Simulation summary

Within PBE+U, monoclinic Ni1 O4 Pd2 (space group C2/m) is found to have a volume of 12.1 Å^3/atom.
Within r2SCAN+U, orthorhombic Cr1 F3 Rb1 (space group Cmcm) is found to have a volume of 17.1 Å^3/atom.
Within HSEsol, orthorhombic Cs3 Li3 Se2 Te1 (space group Pmmn) is found to have a volume of 30.0 Å^3/atom.
CdInCrS4 (space group Imma) was studied in r2SCAN, where its volume equals 21.3 Å^3/atom.
Li2SiS3 (space group Cmc21) was studied in r2SCANh, where its volume equals 19.5 Å^3/atom.
Within r2SCAN+rVV10, monoclinic Bi1 Lu1 Se3 (space group C2/m) is found to have a volume of 28.8 Å^3/atom.
cubic Mo3 N3 Ti1 (space group Pm-3m) was studied in r2SCAN, where its volume equals 10.8 Å^3/atom.
orthorhombic Br1 Ca1 I2 Tl1 (space group Cmcm) was studied in vdW-DF-cx, where its volume equals 36.0 Å^3/atom.